DFT results

According to r2SCAN meta-GGA, La3 Pd5 Si1 [Imma] has a net magnetic moment of 0.00 μB/atom.
At the HSE06 hybrid DFT level, Cd2 Se3 Te1 Zn2 [C2] shows a net magnetic moment of 0.00 μB/atom.
According to r2SCAN meta-GGA, L11 PdPt [R-3m] (remark: the magnetic order is undecided) has a net magnetic moment of 0.37 μB/atom.
According to r2SCAN meta-GGA, B6 Ga1 O18 Sr6 Y1 [R-3] has a net magnetic moment of 0.00 μB/atom.